Computed values

crystal & case & method & remark & shortest Mn–O bond length, q = +3 [angstrom] & displacement of Mn from the lattice site in charge state +3 [angstrom] & shortest Mn–O bond length, q = +1 [angstrom] & displacement of Mn from the lattice site in charge state +1 [angstrom] & shortest Mn–O bond length, q = 0 [angstrom] & displacement of Mn from the lattice site in charge state 0 [angstrom] \\
\hline
sinoite (disilicon dinitride oxide) & manganese at the silicon position (MnSi) & DD-RSH-CAM & this charge state isn't settled & 1.74 & 0.31 & 1.67 & 0.06 & 1.77 & 0.13 \\